{"formula": "isolated Mo adatom on Cu(100) whose top layer contains Pt at a fraction of 1/4", "xc": "transition-state theory on RPBE with r2SCAN+rVV10's prefactor", "remark": "not checked against measurements; functionals disagree on its spin; the added element's arrangement is assumed", "rate per path of hopping in the easiest direction (25 °C) [s⁻¹]": 69, "rate per path of hopping in the easiest direction (100 °C) [s⁻¹]": 9400, "rate per path of hopping in the easiest direction (250 °C) [s⁻¹]": 2.6e+06, "rate per path of hopping in the easiest direction (400 °C) [s⁻¹]": 5.7e+07}